1. Ag4Hg4O16PV3 (C2, no. 5): HSE06 calculated band gap 2.85 eV
2. Be4N4Th (Cmmm, no. 65), neutral nitrogen vacancy (V_N): r2SCAN with the RPA's correction energy of a vacancy of N with the RPA's correction 3.64 eV
3. B6Ca3Ge2O18Si (P-1, no. 2): r²SCAN density 3.65 g/cm³, cohesive energy 6.26 eV/atom
4. GeLa3Se2 (Immm, no. 71): r²SCAN net magnetic moment 0.00 μB per atom